Calculated properties

compound	symmetry	case	functional	min. optical phonon freq. at Γ (imag. as negative) [cm⁻¹]	average lattice thermal conductivity at 300 K [W m⁻¹ K⁻¹]	κ$_{L}$ perpendicular to c at 300 K [W m⁻¹ K⁻¹]	isotropic average of the lattice thermal conductivity tensor at 300 K in the absence of isotopic disorder [W m⁻¹ K⁻¹]
Ga$_{2}$AlN$_{3}$	I$\bar{4}$m2, tetragonal	at 7.5 GPa	r²SCAN	187.4	152.8	173.6	171.2